Calculated properties

Compound & Space group & System & Functional & Remark & Result \\
\hline
ordered Si0.3Ge0.7 & R3m & +2% biaxial (0001) strain at constant perpendicular cell length & Tersoff (force field) & - & E(ε) − E(0) 10.90 meV per atom; avg. in-plane stress (+ = tension) 3.835 GPa \\
HfZrSnSe6 & P312 & biaxially strained by -1% in the (0001) plane & PET-OMat-S+D3(BJ) (machine-learned potential) & - & E(ε) − E(0) 1.909 meV per atom; avg. in-plane stress (+ = tension) -1.241 GPa \\
AgSnSb & F-43m & +1.5% uniaxial strain along [001] & HISS+SOC & - & E(ε) − E(0) 0.905 meV per atom; uniaxial tensile stress (negative in compression) 0.722 GPa \\
Co2SbAsS2 & P21 & uniaxial strain ε = +3% along [001] & PET-OMat-S+D3(BJ) (machine-learned potential) & - & E(ε) − E(0) 10.81 meV per atom; uniaxial tensile stress (negative in compression) 7.514 GPa \\
CuInSiS4 & I-4 & biaxially strained by +0.5% in the (001) plane & GGA-PBEsol & - & E(ε) − E(0) 0.142 meV per atom; avg. in-plane stress (+ = tension) 0.215 GPa \\
indium pyrosilicate & C2/m & uniaxial strain ε = -1.6% along [010] & r²SCAN & - & E(ε) − E(0) 1.359 meV per atom; uniaxial tensile stress (negative in compression) -2.255 GPa \\
HfNb2N & P4/nmm & biaxially strained by +3% in the (001) plane & r²SCAN & - & E(ε) − E(0) 22.67 meV per atom; avg. in-plane stress (+ = tension) 7.522 GPa \\
Pd2In3 & P-3m1 & +2.4% uniaxial strain along [0001], other dimensions held & HSE & doubtful & E(ε) − E(0) 6.825 meV per atom \\
Ga4Al2P3As3 & P-4m2 & uniaxial strain ε = +1.5% along [100] & PET-OMat-S (machine-learned potential) & - & E(ε) − E(0) 1.690 meV per atom; uniaxial tensile stress (negative in compression) 1.609 GPa \\
Cd5ZnSSe5 & R3 & biaxially strained by -1% in the (0001) plane & PET-OMAD-S (machine-learned potential) & - & E(ε) − E(0) 1.533 meV per atom; avg. in-plane stress (+ = tension) -0.925 GPa \\
HRhS2 & Pmn21 & +2% biaxial strain in the (010) plane, other dimensions held & rVV10 & - & E(ε) − E(0) 7.217 meV per atom; avg. in-plane stress (+ = tension) 3.382 GPa \\
LiSr2AgO4 & P4/mmm & uniaxial strain ε = -1.5% along [001] & rVV10 & - & E(ε) − E(0) 1.553 meV per atom; uniaxial tensile stress (negative in compression) -2.345 GPa \\
ordered Ge0.4Sn0.6 & R3m & biaxially strained by +1.5% in the (0001) plane & LC-ωPBE & - & E(ε) − E(0) 6.970 meV per atom; avg. in-plane stress (+ = tension) 2.630 GPa \\
TaVPt6 & Cmmm & biaxially strained by +2.4% in the (001) plane & PET-OMat-S (machine-learned potential) & - & E(ε) − E(0) 23.57 meV per atom; avg. in-plane stress (+ = tension) 9.947 GPa \\
Sn7Se5Te2 & R-3m & under +4.5% shear between [11-20] and [0001] & rev-vdW-DF2 & - & E(ε) − E(0) 8.184 meV per atom; shearing stress 1.947 GPa \\
YRh2NiB & P4/mmm & -2% uniaxial strain along [100] & PET-MAD-S 1.6 (machine-learned potential) & - & E(ε) − E(0) 4.363 meV per atom; uniaxial tensile stress (negative in compression) -5.140 GPa \\